Calculated properties

| Formula | Space group | System | observed | Functional | Remark | Surface energy γ [J/m^2] |
|---|---|---|---|---|---|---|
| carbon bisulfide | Cmce | (012) slab | - | r²SCAN+rVV10 | - | 0.1 |
| Be4SiP4 | P-43m | (211) surface | - | r2SCAN | - | 0.9 |
| Ga2AlAs3 | Cmc21 | (010) slab | - | r2SCAN | - | 0.7 |
| ZnMnS2 | P-4m2 | (112) slab | - | r2SCAN | - | 0.6 |
| perfluoromethane | I-43m | (310) slab | - | r²SCAN+rVV10 | - | 0.0 |
| LaGaO | Cmcm | (150) slab | - | r2SCAN | - | 0.8 |
| WC | Fm-3m | (110) surface | WC (P-6m2): mean surface energy 2.8 J/m² | PBEsol | perhaps lowered by a distortion | 1.7 |
| PbSn3O8 | Immm | (310) surface | - | r²SCAN+rVV10 | may be polar | 1.6 |
| CuAlAs4 | P41 | (112) slab | - | r2SCAN | may be polar | 0.7 |
| corundum-type diindium trioxide | R-3c | (11-20) slab | - | r2SCAN | - | 1.5 |
| Ti2Te | P4/nmm | (001) surface | - | r²SCAN+D4 | - | 0.2 |
| anti-ThCr2Si2-type La2BiO2 | - | (103) slab | - | r2SCAN | - | 0.7 |